Simulation summary

compound	symmetry	system	method	remark	result
As2Se3	C2/m	interstitial Ti	r2SCAN+rVV10	this charge state isn't settled	titanium Bader net charge at a total defect charge of -2 1.54 e
freestanding anatase-phase (I41/amd) TiO2 nanosheet with (101) faces and 4 cation layers	-	2 adsorbed NH3 per face in a 2×1 cell (39 Å²)	r2SCAN on r2SCAN+rVV10 geometries	not checked against measurements; these methods wrongly put other TiO2 phases below rutile	E − E(bulk P42/mnm rutile + free NH3) at 0 K -67.1 meV per cation; ΔE_bulk of the parent crystal vs. rutile (P42/mnm) -42.5 meV per cation
amorphous In-Ga-Zn oxide (In:Ga:Zn = 1:1:4)	-	Ga atom (bonded to 4 O; 3.49 Å from the defect) at an O vacancy holding one H (charge -1; as H on metal; the missing O was bonded to 1 In and 3 Zn; nearest metals Zn at 1.6 Å, Zn at 1.8 Å, In at 2.0 Å, Zn at 2.1 Å and Zn at 3.5 Å)	LAK on r2SCAN geometries	such values missed their lab check; a learned potential made the glass; it may ionize in a larger cell; metals trap two of the electrons, and in HSE06 such forms are almost never as stable as charge +1	⁷¹Ga NMR quadrupolar coupling parameter C_Q 15.8 MHz
bare Cu(111) slab	-	O atom (bonded to 3 Cu of the surface) of the adsorbed product of the step RuO4 → RuO3* + O*, coverage 1.14 × 10¹⁴ cm⁻²	PBEsol ΔSCF on r2SCAN+rVV10 geometries	not checked against measurements; the product may have lower forms	O 1s binding energy plus the adsorbate-free surface's work function minus the 1s binding energy of O bonded to Ru in gaseous RuO4 -5.43 eV
In2O3 in the amorphous phase	-	In atom (bonded to 6 O at 2.08 to 2.28 Å), quenched sample no. 2, free of defects	r2SCAN	such values missed their lab check, which had only other elements; a learned potential made the glass	quadrupole coupling constant C_Q of ¹¹⁵In 193 MHz; quadrupolar asymmetry 0.42
CuAu-I ordered InGaAs2	P-4m2	C_As, In and Ga in alternate (001) planes (the real alloy is mostly random), charge -1, atom: Ga with 1 C at 2.03 Å and 3 As at 2.54 to 2.57 Å, 2.0 Å from the defect	HSE06 ΔSCF on r2SCAN geometries	such values missed their lab check, which had only other elements; one k-point can split like atoms by about 0.3 eV	E_B(Ga 2p) − E_B(Ga 2p, perfect crystal) -0.36 eV
*CH3CH(CH3)OH → *CH3CH(CH3)O + *H over Ir(111)	-	-	harmonic transition-state theory on optB88-vdW//rev-vdW-DF2	the same calculation in rev-vdW-DF2 missed its lab check on barriers	200 °C forward rate constant, log10(k/s⁻¹) 6.6; 300 °C forward rate constant, log10(k/s⁻¹) 7.6; 400 °C forward rate constant, log10(k/s⁻¹) 8.3; 300 °C reverse rate constant per site at unit coverages, log10(k/s⁻¹) 7.3; log10 γ at 300 °C, γ = reaction probability per gas-surface collision -1.6
OH-terminated amorphous SiO2 (4.1 OH nm⁻²)	-	tetrakis(dimethylamido)hafnium adsorbed on a full inhibitor layer of methanesulfonic acid (bound by MeSO3H + OH* → CH3SO3* + H2O; 3.4 per nm²), slab cell with a surface area of 1.45 nm²	optB88-vdW//r2SCAN+rVV10	not checked against measurements; one patch of a glass that a learned potential made; the adsorbed precursor has a lower state, perhaps behind a barrier; the slab has a lower form	energy of molecular adsorption, with negative values meaning bound -1.09 eV
amorphous Al2O3 with 7.2 OH per nm²	-	reaction O-H* + AlMe3 → O-AlMe2* + CH4 (AlMe3 = trimethylaluminium), 1.11 nm² cell, gas at 10 Pa	transition-state theory on ωB97M-V//r2SCAN+rVV10	r2SCAN+rVV10 missed its lab check on sticking probabilities; a lower path may exist; includes a surface proton's move; one patch of a glass that a learned potential made; the slab has a lower form	log10 of the net rate per site in s⁻¹ at 150 °C, for this reaction in the absence of competing ones 4.5; log10 of the net rate per site in s⁻¹ at 250 °C, for this reaction in the absence of competing ones 4.4; log10 of the net rate per site in s⁻¹ at 350 °C, for this reaction in the absence of competing ones 4.4; log10 of the net rate per site in s⁻¹ at 450 °C, for this reaction in the absence of competing ones 4.4
gaseous SiEtCl	-	name: chloro(ethyl)silicon	CCSD(T)//ωB97X-D3(BJ)	-	electron affinity (adiabatic) 0.89 eV
TaN(001)/a-Al2O3/TaN(001) MIM structure with 4.8 added oxygen atoms per nm²	-	mean line of the regular Al atoms 3 to 5.5 Å from the metal in the amorphous Al2O3 in a stack	PBEsol on r2SCAN geometries	one small model of the interface; the stack has a lower, rebuilt form; the frozen core made Al's shifts 12% off in test molecules	1σ site-to-site variation in initial-state ΔBE(Al 2p) 0.35 eV
Se–Cd pair (neutral atoms, isolated)	-	lowest-energy electronic solution found, vs. two non-interacting atoms	scalar-relativistic Hartree-Fock	not checked against measurements	interaction energy at a separation of 1.3 Å 48.15 eV; interaction energy at a separation of 1.4 Å 31.67 eV; interaction energy at a separation of 1.5 Å 20.90 eV; interaction energy at a separation of 1.6 Å 13.73 eV; interaction energy at a separation of 1.8 Å 5.675 eV; interaction energy at a separation of 2 Å 2.144 eV